Q: What does DFT-PBE give for trigonal platinum monoboride [P-3m1]?
A: The net magnetic moment is 0.00 μB/atom.

Q: What does DFT-r2SCAN give for monoclinic cadmium pyrophosphate [C2/m]?
A: The net magnetic moment is 0.00 μB/atom.

Q: What does DFT-r2SCAN give for monoclinic K2BeO2 [P21/c]?
A: The net magnetic moment is 0.00 μB/atom.

Task: estimate the DFT-PBE result for Ba2Pt [Cmcm].
Answer: net magnetic moment 0.00 μB/atom

Q: What does DFT-PBE give for hexagonal LaAuBi [P63/mmc]?
A: The net magnetic moment is 0.00 μB/atom.

Q: What does DFT-r2SCAN give for orthorhombic Y2Os5B4 [Fmmm]?
A: The net magnetic moment is 0.00 μB/atom.

Task: estimate the r2SCAN+rVV10 result for YPI [C2/m].
Answer: net magnetic moment 0.00 μB/atom

Task: estimate the DFT-PBE result for cubic AcTe [Fm-3m].
Answer: net magnetic moment 0.00 μB/atom

Q: What does r2SCAN+rVV10 give for monoclinic ThSnF6 [P21/m]?
A: The net magnetic moment is 0.00 μB/atom.

Task: estimate the DFT-r2SCAN result for KLiBeS2 [I-4m2].
Answer: net magnetic moment 0.00 μB/atom

Q: What does DFT-r2SCAN give for LuRuSi [P4/nmm]?
A: The net magnetic moment is 0.00 μB/atom.

Task: estimate the DFT-r2SCAN result for rhombohedral LuInO3 [R-3].
Answer: net magnetic moment 0.00 μB/atom

Q: What does r2SCAN+rVV10 give for monoclinic Y2HgSe4 [P2/c]?
A: The net magnetic moment is 0.00 μB/atom.

Task: estimate the DFT-r2SCAN result for tetragonal cadmium selenate [I41/a].
Answer: net magnetic moment 0.00 μB/atom

Q: What does r2SCAN+rVV10 give for tetragonal Ca4CdO5 [I4/m]?
A: The net magnetic moment is 0.00 μB/atom.

Task: estimate the DFT-r2SCAN result for orthorhombic Er2Co2Pb [Cmmm] (remark: 4f moments left out).
Answer: net magnetic moment 0.00 μB/atom